According to r2SCAN meta-GGA, IrRhCuS4 (Imma) has an ε1 at 633 nm of 13 and an imaginary dielectric function ε2(633 nm) of 6.8.
According to r2SCAN meta-GGA, CsBrF4 (C2/c) has a valence-band separation Ev1 − Ev2 of 0.00 eV.
At the r2SCAN meta-GGA level, La3Au9Ga2 (Immm) shows an unscreened Drude plasma energy of 3.63 eV, a lowest unscreened intraband plasma energy over electric-field directions of 2.87 eV, a lowest plasmon energy of 11.27 eV, a LSPR quality factor −ε′/ε″ (λ = 633 nm) of 0.64, a total solar absorptance of an opaque surface of 35 % and a VLT (10 nm film) of 32 %.
According to HSE06 hybrid DFT, Sn4Al2Ba3 (C2/m) has a calculated electronic band gap of 0.00 eV.
According to r2SCAN+U+rVV10, VSn2NaCl8 (P2/m) has a conduction-band effective mass of 6.80 mₑ.
According to r2SCAN+rVV10, TaZrS4 (P2/m) has a worst-axis ρ0λ of 206 ×10⁻¹⁶ Ω m².
According to r2SCAN meta-GGA, Ir4VNb3 (P2/m) has a logarithmic volume derivative of the magnetic moment of 4.12 and a bulk modulus of elasticity of 269 GPa.
According to r2SCAN meta-GGA, RuTaTi4 (C2/m) has an unsigned on-site spin magnetic moment (Ti, w/ SOC) of 0.15 Bohr magnetons.